compound  space group  case  method  remark  result
wurtzite AlN with Mg on 8.33% of the cation sites and V on 4.17% of the cation sites  -  stress-free, one quasi-random Al42Mg4V2N48 cell, single domain  DFT (PBEsol)  the same calculation in r2SCAN+rVV10 missed its lab check  piezoelectric charge coefficient (d33) 7.4 pm/V; piezoelectric charge coefficient (d31) -3.0 pm/V; piezoelectric charge coefficient (d15) -3.0 pm/V; effective d33,f of a film clamped by its substrate, along c 5.30 pm/V
gas-phase ion-pair formation e⁻ + In(EtCp)Me2 → In(EtCp)Me⁺ + CH3⁻ + e⁻  -  -  ωB97M-V//ωB97X-D3(BJ)  not checked against measurements  thermochemical threshold E_th(0 K) 8.14 eV
the gas-phase dissociative ionization e⁻ + Mg(OAc) → Mg + OAc⁺ (rearranged) + 2 e⁻  -  -  CCSD(T)//ωB97X-D3(BJ)  not checked against measurements  thermochemical threshold E_th(0 K) 11.36 eV
SiMe3(OMe) adsorbed on β-Si3N4(0001) with 6.0 NH2 and 6.0 NH per nm²  -  0.67 intact molecules per nm²  RPBE-D3//r2SCAN+rVV10  not checked against measurements  E_ad (negative values indicate attraction to the surface) -0.51 eV
amorphous In-Ga oxide (In:Ga = 2:1)  -  O atom (bonded to 3 In; 3.26 Å from the defect) at interstitial H (charge +1; as a hydroxyl; nearest metals Ga at 2.4 Å, In at 2.7 Å, Ga at 2.8 Å, Ga at 3.0 Å and In at 3.2 Å)  HSE06 on r2SCAN geometries  such values missed their lab check; a learned potential made the glass  ¹⁷O quadrupolar coupling constant C_Q 4.67 MHz
(110)-oriented silicon with hydrogen surface termination outside the reaction site  -  band of the Ge-H stretch of GeH3 bonded to Si (one mode per cell) at the reacting site after the step GeH4(g) → GeH3* + H* (at two bonded surface atoms (bare Si and bare Si)), 1.3 nm² per periodic cell  DFT (PBEsol)  the product may have lower forms  harmonic vibrational wavenumber ν̃ 2100 1/cm
bare C54-TiSi2(001)  -  F atom (in C4F5; bonded to C; F-C 1.36 Å; one of 4 alike) of reacted octafluorocyclobutane (split into F (on Ti), C4F5 (on Ti) and 2 × F (on Si and Ti)), coverage 0.64 per nm²  PBEsol ΔSCF on r2SCAN+rVV10 geometries  its lab check passed, but had no case like this; the thin slab distorts; the surface is metastable, as it has a lower form; other products may be lower  BE(F 1s) relative to the Fermi edge with single-line experimental calibration 686.61 eV
hydroxylated (0001) surface of α-Al2O3 at a bridging OH coverage of 15.3 nm⁻²  -  band of the Al-O stretch of OH bonded to two Al and Hf (mixed with the motion of the slab's own bonds; Hf-O stretch of OH bonded to Hf; one mode per cell) at the reacting site after the step O-HfCl3* + H2O → O-HfCl2(OH)* + HCl (earlier: HfCl4 binds at O-H and loses Cl as HCl), 1.4 nm² per periodic cell  r2SCAN+rVV10  the product may have lower forms  bond length averaged over the stretching bonds 1.856 Å; Cartesian spring constant between the bonded atoms along the internuclear axis 7.4 eV/Å²
molybdenum (110) surface with half a monolayer of oxygen adsorbed in three-fold hollows in a (2×1) pattern  -  reaction H2O → OH* + H* (dissociative adsorption), in-plane supercell area 1.12 nm²  RPBE//r2SCAN+rVV10  r2SCAN+rVV10 missed its lab check on barriers  forward reaction barrier from the adsorbed state 0.53 eV; apparent activation energy (TS relative to the separated reactants) 0.35 eV; reverse activation energy 0.45 eV
the gas-phase dissociative electron attachment e⁻ + Sb(OMe)2 → Sb(OMe) + OCH3⁻  -  -  r2SCAN-D4//ωB97X-D3(BJ)  not checked against measurements  thermochemical threshold E_th(0 K) 1.30 eV
near-interface C_Si in SiO2/4H-SiC (polar faces)  -  0.8 Å into the 4H-SiC from interface 1, the Si face, (0001), of 4H-SiC against SiO2, at a site bonded to 3 C + 1 O  hybrid DFT (HSE06)  one site in one model  net spin moment of the cell at charge -2 0.00 Bohr magnetons; distance from the C atom to its nearest bonded neighbour, C, charge state -2 1.601 Å; IAO charge on the carbon atom (q = -2) -0.28 e
amorphous In-Ga-Zn oxide (In:Ga:Zn = 1:1:4)  -  O atom (of a hydroxyl; neighbours Zn at 2.01 Å (which has 4 O), Zn at 2.09 Å (5 O), In at 2.21 Å (6 O); H at 0.974 Å; 0.97 Å from the defect) at interstitial H (charge +1; as a hydroxyl; nearest metals Zn at 2.3 Å, Zn at 2.5 Å, Zn at 2.5 Å, In at 2.6 Å and Ga at 2.7 Å)  LAK with a full core hole on r2SCAN geometries  such values missed their lab check; a learned potential made the glass  chemical shift of the O K absorption edge onset vs. the same atom with the defect absent 2.01 eV; E_centroid(with defect) − E_centroid(without defect) for the same atom's O K-edge absorption 1.15 eV
Ga/Nb co-doped tetragonal ZrO2 (P42/nmc) with 6.25% Ga and 6.25% Nb on the cation sites  -  cell and ions relaxed to zero stress, single Zr28Ga2Nb2O64 SQS cell  r2SCAN+rVV10  the cell is held, and may deform if free  average dynamical charge of Ga, Born (transverse) 3.35 e; average dynamical charge of Zr, Born (transverse) 5.44 e; average dynamical charge of Nb, Born (transverse) 6.33 e; average dynamical charge of O, Born (transverse) -2.68 e
bare, unpassivated (100) TiN  -  surface Ti atom (bonded to 5 N, and to O of the adsorbate; 0.2 Å above the adsorbate-free surface's top heavy atom) beside intact adsorbed acetone, at a coverage of 0.86/nm²  RPBE ΔSCF on r2SCAN+rVV10 geometries  its lab check passed, but had no case like this  Ti 2p3/2 BE shift from the substrate signal 0.68 eV
amorphous ternary oxide containing gallium and zinc in a mole ratio of 5 to 1  -  Ga atom (neighbours O at 1.84, 1.86, 1.86 and 1.87 Å; nearest metal Zn at 2.82 Å; 5.17 Å from the defect) at an O vacancy holding one H (charge 0; as H on metal; the missing O was bonded to 3 Ga; nearest metals Ga at 1.7 Å, Ga at 2.2 Å, Ga at 2.4 Å, Ga at 3.1 Å and Zn at 3.5 Å)  DFT (r2SCAN)  a learned potential made the glass; this form is never the stable one in HSE06  integrated s spin density within the atom's PAW sphere 0.006 electrons; p-projected spin density integrated over the atomic PAW sphere 0.004 electrons; d component of the site-projected spin magnetisation (PAW sphere) 0.001 electrons
the aqueous equilibrium C2H6O7P2²⁻ ⇌ C2H5O7P2³⁻ + H⁺  -  ligand, in any protonation state: 1-hydroxyethane-1,1-diphosphonate  PBE0-D3(BJ)/SMD//B3LYP-D4 with 12 explicit outer waters  the method's mean absolute error on like measurements is 1.6 log units  acid dissociation constant (pKa) at 25 °C 5.8
IGZO  No. 160  As incorporated on the O sublattice (AsO), Wyckoff 3a site, coordinated by 1 Ga and 3 Zn, mean neighbour distance 1.98 Å  hybrid DFT (HSE06)  not checked against measurements  PL FWHM (300 K, hole capture, initial charge -1) 0.51 eV
the aqueous cleavage of the Si-O bond of Si(OSiH3)2(OH)-OSiH3 (a cluster model of SiO2) by NH3  -  3 further explicit waters, etchant at 1 mol/L, an alternative to the lowest path found, associative path  PBE0-D3(BJ)/SMD//B3LYP-D4  this method missed its lab check  largest free energy barrier at 25 °C measured from the reactants or any preceding minimum 118.3 kJ mol⁻¹
a-Hf2Si2O5N2  -  reaction Si-O + HF → Si-F + H-O of one molecule with one Si-O bond, at one 1.59 Å bond picked as typical, with the attacked Si bonded to 2 O and 2 N, and the leaving O to 1 Si and 1 Hf at an angle of 171° to the bond  transition-state theory on r2SCAN+rVV10  not checked against measurements; a learned potential made the glass; other bonds change too; may be several orders of magnitude too high; the search is unsure in glasses with a metal; includes the molecule's move from another atom, where it may react more easily; rough, as the saddle's unstable mode wasn't resolved; the attacked bond doesn't fully break; no tunnelling or back reaction  log₁₀ of the elementary-step rate constant in s⁻¹ once the molecule has reached the bond, at 25 °C -11.8
polar orthorhombic (Pca21) Hf0.25Zr0.75O2 with Sc on 6.25% of the cation sites and compensating vacancies on 1.56% of the O sites  -  stress-free, one quasi-random Zr23Hf7Sc2O63 cell, single domain, axis 1 the long one and 3 along the polarization as counted from fluorite  r2SCAN+rVV10  not checked against measurements  piezoelectric charge coefficient (d33) -2.1 pm/V; piezoelectric charge coefficient (d31) -1.9 pm/V; piezoelectric charge coefficient (d32) -2.8 pm/V; piezoelectric charge coefficient (d15) -2.4 pm/V; piezoelectric charge coefficient (d24) 8.2 pm/V; effective d33,f of a film clamped by its substrate, along c -3.58 pm/V
amorphous 1:1:2 indium-gallium-zinc oxide  -  Zn atom (bonded to 3 O; to 4 O without the defect; 2.43 Å from the defect) at an O vacancy (charge 0; the missing O was bonded to 1 In and 3 Zn; nearest metals In at 1.6 Å, Zn at 1.8 Å, Zn at 2.3 Å, Zn at 2.4 Å and Ga at 3.6 Å)  LAK on r2SCAN geometries  such values missed their lab check; a learned potential made the glass  ⁶⁷Zn NQCC (C_Q) 47.2 MHz
ZrZn22  No. 227  -  rev-vdW-DF2  not checked against measurements  Gibbs free energy of formation at 200 °C (harmonic approximation) -0.062 eV atom⁻¹; Gibbs free energy of formation at 300 °C (harmonic approximation) -0.062 eV atom⁻¹; Gibbs free energy of formation at 400 °C (harmonic approximation) -0.061 eV atom⁻¹
one Al atom on free-standing pristine monolayer GaSe  -  where it lands  r2SCAN+rVV10  this method missed its lab check  distance from the sheet's mid-plane 4.32 Å
antiparallel bilayer of MoSe2 on WSe2 sliding from AbA BaB to AbA CbC stacking  -  stacking listed bottom to top, anions in uppercase, layers strained to a common in-plane lattice constant  DFT-LDA  not checked against measurements; the LDA lacks long-range dispersion  binding energy between AbA BaB-stacked layers 13.66 meV/Å^2
cobalt metal  No. 194  randomly distributed O interstitials, concentration of 6.2 per 100 lattice sites, magnetic moments initialized parallel  DFT (PBEsol)  -  typical O–O nearest-neighbor distance 3.12 Å; typical interatomic distance from oxygen to the closest cobalt atom 1.88 Å; typical Co–Co nearest-neighbor distance 2.37 Å
wurtzite-phase AlN(0001) capacitor with SrO-terminated SrRuO3(001) top and bottom electrodes shorted together  -  8 cation planes thick, cubic perovskite SrRuO3 strained to fit the film, abrupt single-domain model, planes counted from the interface that the polarization points away from  r2SCAN+rVV10  not checked against measurements; an electrode reconstructed  polar cation–anion offset (out of plane, cation plane no. 7) 0.49 Å; polar cation–anion offset (out of plane, cation plane no. 8) 0.43 Å
surface-fluorinated (-111)-oriented monoclinic HfO2 (fluorine areal density 18.3 nm⁻²)  -  O atom (bonded to H and C; donating an H bond to F) of intact adsorbed acetylacetone (enol), at a coverage of 0.76/nm²  HSE06 ΔSCF on r2SCAN+rVV10 geometries  not checked against measurements; the surface is metastable, as it has a lower form; a bond of the surface opens  core-level O 1s binding-energy shift (relative to O bonded to H and C in gaseous Hacac) 2.30 eV
pristine monoclinic ZrO2(-111)  -  reaction Zr* + SnCl4(g) → [1 Sn in Zr's place]* + ZrCl4(g) at a top Zr atom (originally bonded to 6 O), 1.33 nm² slab cell  rev-vdW-DF2//r2SCAN+rVV10  not checked against measurements  ΔE_conv 1.77 eV
gas-phase reaction C6H5NH2 + Si(OCH3)(OSiH3)3 → Si(OH)(OSiH3)3 + C6H5NHCH3  -  second reactant: a molecular model of a methoxy group; surface modeled: silica  ωB97X-D3(BJ)  -  length of the new hydrogen–oxygen bond in the first reaction product 0.96 Å; MBO of the newly formed H–O bond in product 1 0.93; d(C–N) of the new bond in the second product 1.45 Å; Mayer bond order of the second product's new carbon–nitrogen bond 1.03; Hirshfeld charge of the reaction-site C atom in the second product -0.07 e
Si(NHSiH3)F2-NHSiH3 in water  -  initial state, bond at the dash not yet attacked  ωB97M-V/SMD//B3LYP-D4  -  Si-N Wiberg bond order (bond to the leaving group) 0.83; partial charge on the central Si from IAO population analysis 1.96 e; leaving-nitrogen IAO charge -1.21 e; orbital energy of the HOMO -10.273 eV; LUMO eigenvalue (state may have diffuse character) 0.793 eV
the reaction SiClOC(CH3)(CHC(CH3)(O))* → acac* + SiCl* on Co/Si-terminated CoSi2(110)  -  acac: acetylacetonate  RPBE//rev-vdW-DF2  -  E_a from the adsorbed reactant 0.81 eV
perovskite-phase SrTiO3 with Ca occupying 4 of the Sr sites in 8 formula units  -  single SQS, (110) film under 0% biaxial strain, space group Pm, pseudocubic axes a ≤ b  DFT (PBEsol)  the same calculation in r2SCAN+rVV10 missed its lab check; the perovskite cell's tilts and polarity may come from its cation order; for one orientation of the dopants; the cell is polar, so this may be a frozen ferroelectric's response; r2SCAN+rVV10 missed a lab check of how strain shifts anatase's soft mode; omits the quantum motion that keeps real SrTiO3 non-polar  soft TO mode frequency for E ∥ a 40 1/cm; b-axis soft-mode frequency 62 1/cm; frequency of the soft mode polarized along c 83 1/cm; relative weight of the soft mode in the phonon part of the permittivity (E ∥ a) 0.79; relative contribution of the soft mode to the lattice dielectric constant along b 0.12; soft-mode dielectric strength normalised to the sum over all polar phonons (E ∥ c) 0.77